{"formula": "NiCuAl (100) surface", "sg": "I4mm, no. 107", "case": "slab thickness = 4.4 Å", "xc": "DFT (PBEsol)", "mean distance to the nearest neighbour [Å]": 2.436, "distance between the film's outermost nuclei [Å]": 2.922, "shortest distance between two atoms [Å]": 2.395}
{"formula": "NaCl-type BaTe (110) surface", "case": "slab thickness = 19.7 Å", "xc": "DFT (PBEsol)", "mean distance to the nearest neighbour [Å]": 3.414, "distance between the film's outermost nuclei [Å]": 17.19, "shortest distance between two atoms [Å]": 3.347}
{"formula": "r-BN", "case": "two-dimensional (2D) nanosheet, 2 monolayers", "xc": "rev-vdW-DF2", "mean distance to the nearest neighbour [Å]": 1.449, "height between the outermost atoms [Å]": 3.282, "mean spacing of the layers [Å]": 3.281}
{"formula": "WSi2", "case": "slab model of the (110) surface, thickness of about 9 Å, with substitution of the outermost W by Nb", "xc": "DFT (PBEsol)", "mean distance to the nearest neighbour [Å]": 2.578, "height between the outermost atoms [Å]": 6.889, "distance from a replaced site to the nearest atom of the rest of the film [Å]": 2.605}